{"compound": "ScI₃ (scandium(III) iodide)", "space_group": "R3̄, rhombohedral", "system": "gap: HSE06", "method": "the Bethe-Salpeter equation (on r2SCAN's bands, from HSE06's gap)", "first bright exciton energy (based on the HSE06 gap) [eV]": 2.63}
{"compound": "LiBr₃·2H₂O", "space_group": "P1, triclinic", "system": "gap: HSE06", "method": "the Bethe-Salpeter equation (on r2SCAN's bands, from HSE06's gap)", "first bright exciton energy (based on the HSE06 gap) [eV]": 2.60}